## C$_{14}$H$_{16}$F$_{2}$N$_{2}$O$_{3}$ (P$\bar{1}$, No. 2)
HSE06 results
calculated smallest direct gap: 4.50 eV
calculated fundamental gap including spin–orbit effects: 4.45 eV